Computed values

Compound; Space group; Method; Calculated lowest direct bandgap [eV]
Al5AsP4; I-4m2; HSE06 hybrid DFT; 2.352
LiMgInO3 (lithium magnesium indium oxide); Imm2; DFT (PBEsol); 2.882
In2GaAlN4 (indium gallium aluminum nitride); P3m1; SCAN; 0.729
TlCu3O2 (thallium copper oxide); P2; LAK; 0.476